r2SCAN on r2SCAN+rVV10 geometries gives a surface W atom (bonded to 10 W, and to Si and Cl of the adsorbate; 0.1 Å above the adsorbate-free surface's top heavy atom) beside reacted SiH3Cl (split into SiH3 (on W) and Cl (on W)) on clean (110) surface of tungsten (coverage 0.88 per nm²) (remark: other products may be lower) an initial-state Bader charge of W (no core hole) of 0.13 e and a final-state Bader charge of W, including the core-hole charge of -0.48 e. r2SCAN predicts that W migration by the interstitial mechanism in Ni2Si (space group Pnma) (axes b < a < c) has a Bader charge of W in the lowest-energy configuration of 0.58 e, a local magnetic moment on W in the most stable configuration of 0 μB, a defect relaxation volume in the ground state of 25.1 Å^3, a closest W-Si contact in the lowest-energy structure of 2.44 Å and a closest W-Ni contact in the lowest-energy structure of 2.62 Å. r2SCAN predicts that an extra W atom in amorphous HfO2 (charge +5, mean over cells) (remark: a learned potential made the glass) has a Bader charge of W at the start of migration of 2.76 e, a total magnetization at the starting point of the migration path of 1 μB, a d_min(W–X), X = any atom, migration initial state of 1.83 Å and a strain energy of the glass in the initial state of migration of 12.12 eV.